Computed values

DFT-r2SCAN gives a neutral Mn vacancy in TiMnFe4 [F-43m] (24-atom cell, from the pure elements) (remark: doubtful) a defect formation energy of 3.87 eV.
SOGGA gives the point defect V_Fe⁰ in LuFe₄Cu₃O₁₂ [Im-3] (40-atom cell, from the pure elements) (remark: doubtful: it includes the strain energy of another functional's geometry) a defect formation energy of 3.66 eV.
DFT-PBEsol gives a neutral In vacancy in AgIn2 [Fm-3m] (24-atom cell, In-rich) (remark: doubtful) a defect formation energy of 1.14 eV.
DFT-HSE06 gives the point defect V_Na⁰ (site 1 of 2) in Na₂CdMnCl₆ [R3] (30-atom cell, from the pure elements) (remark: doubtful: it includes the strain energy of another functional's geometry) a defect formation energy of 4.85 eV.
DFT-PBEsol gives the point defect V_Ca⁰ in Ca₆InO₈ [Fm-3m] (30-atom cell, from the pure elements) a defect formation energy of 9.23 eV.
r2SCAN+rVV10 gives the point defect V_Co⁰ in ScCo₄Al₈ [I4/mmm] (26-atom cell, from the pure elements) a defect formation energy of 1.60 eV.
DFT-PBEsol predicts that the point defect Ru_La⁰ in SrLaRu₂Ge₂ [P4mm] (24-atom cell, from the pure elements) has a defect formation energy of 3.96 eV.
TM gives the point defect Mg_In⁰ (site 1 of 2) in Mg₃In₂SnO₈ [Cm] (28-atom cell, from the pure elements) (remark: doubtful: it includes the strain energy of another functional's geometry) a defect formation energy of 0.05 eV.
r2SCAN+rVV10 gives the point defect V_O⁰ (3-fold site) in Na₂Li₂IrO₄ [C2/m] (27-atom cell, from the pure elements) (remark: doubtful: it includes the strain energy of another functional's geometry) a defect formation energy of 3.80 eV.
PET-MAD-S 1.6 (machine-learned potential) gives a neutral H interstitial in Ca2Ir4ZnGa3 [P-4m2] (40-atom cell, from the pure elements) a defect formation energy of -0.23 eV.
DFT-PBEsol gives the point defect V_Ge⁰ (site 2 of 3) in Sn₄Ge₃Si₅ [Pmm2] (24-atom cell, from the pure elements) a defect formation energy of 1.10 eV.
DFT-PBEsol predicts that the point defect V_Nb⁰ in Nb₂Mo₃ [R-3m] (35-atom cell, Nb-rich) has a defect formation energy of 4.25 eV.
DFT-PBEsol predicts that a neutral Ga interstitial in La2Cu4Zn3Ga [P-4m2] (30-atom cell, from the pure elements) has a defect formation energy of 0.46 eV.
PET-OMat-S (machine-learned potential) gives the point defect V_N⁰ (next to 3 Y and 3 Zr) in Y₅Zr₃N₈ [R-3m] (32-atom cell, from the pure elements) a defect formation energy of 4.11 eV.
r2SCAN+SOC gives the point defect V_In⁰ (next to 1 N) in In₃Ga₃N₄As₂ [Cm] (36-atom cell, from the pure elements) (remark: doubtful: it includes the strain energy of another functional's geometry) a defect formation energy of 0.33 eV.
AM05 gives the point defect V_Cd⁰ (site 2 of 4) in Mg₂Cd₄ZnSe₇ [R3m] (42-atom cell, from the pure elements) (remark: doubtful: it includes the strain energy of another functional's geometry) a defect formation energy of 3.36 eV.
PET-OMat-S+D3(BJ) (machine-learned potential) gives a neutral Te vacancy (next to 3 Cd and 1 Hg) in Cd3Hg2Te5 [Cm] (30-atom cell, from the pure elements) a defect formation energy of 1.67 eV.
DFT-r2SCAN predicts that the point defect V_Pb⁰ (next to 2 Se and 4 Te) in Pb₆SSe₂Te₃ [P1] (24-atom cell, from the pure elements) (remark: doubtful: it includes the strain energy of another functional's geometry) has a defect formation energy of 1.88 eV.
optB86b-vdW predicts that the point defect Oᵢ⁰ in NaLuPd₆O₈ [Pm-3] (32-atom cell, from the pure elements) (remark: doubtful: it includes the strain energy of another functional's geometry) has a defect formation energy of 2.33 eV.
r2SCAN+rVV10 predicts that the point defect V_Zn⁰ (site 1 of 3) in SrMg₂Zn₉ [C2/m] (36-atom cell, from the pure elements) has a defect formation energy of 0.59 eV.
DFT-HSE06 predicts that the point defect V_Rb⁰ in Rb₂LiTiCl₆ [P-3m1] (30-atom cell, from the pure elements) (remark: doubtful: it includes the strain energy of another functional's geometry) has a defect formation energy of 4.00 eV.
SevenNet-0 (machine-learned potential) predicts that a neutral As-on-P antisite (site 3 of 5) in In6P5As [Pm] (24-atom cell, from the pure elements) has a defect formation energy of -0.02 eV.
DFT-PBEsol predicts that the point defect Znᵢ⁰ in Cd₄Zn₄Se₇Te [Pmm2] (32-atom cell, from the pure elements) has a defect formation energy of 2.14 eV.
HSE06+D3(BJ) predicts that the point defect V_S⁰ (site 6 of 7) in Hf₃TiS₇Se [Cm] (36-atom cell, from the pure elements) (remark: doubtful: it includes the strain energy of another functional's geometry) has a defect formation energy of 3.33 eV.